Simulation summary

delafossite CuScO2 [R-3m] was studied in r²SCAN+U, where its net spin moment equals 0.00 μB per atom.
Within phonons at Γ and the response to a field (r²SCAN), tetragonal Ag$_2$BeGeO$_4$ [I$\bar{4}$] is found to have a static dielectric constant used in AMSET of 10.4 and an effective polar-optical-phonon (POP) energy of 46 meV.